{"formula": "reaction WH2Cp2(g) + 10 H2O2(g) → W(s) + 10 CO2(g) + 16 H2(g)", "xc": "RPBE//rev-vdW-DF2", "remark": "this method missed its lab check, putting depositions too far uphill", "electronic reaction energy [eV]": -28.23, "reaction free energy with each gas at 1 bar (200 °C) [eV]": -39.47, "reaction free energy with each gas at 1 bar (300 °C) [eV]": -41.22, "reaction free energy with each gas at 1 bar (400 °C) [eV]": -42.99}